Computed values

crystal & symmetry & case & method & median free path of the heat carriers [nm] & median phonon group velocity (heat-carrying modes) [km/s] & κ-weighted median phonon relaxation time [ps] \\
\hline
Ca$_2$NiCoSi$_4$O$_{12}$ & C2 & temperature: 300 K & r2SCAN+U & 26 & 3.8 & 5.9 \\
Sr$_2$Ca$_2$SbAsO & I4mm & temperature: 600 K & r2SCAN+rVV10 & 15 & 2.6 & 5.5 \\